Sc5SeS4 in R-3m / DFT (r2SCAN) / shear modulus: 56 GPa / Young's modulus: 142 GPa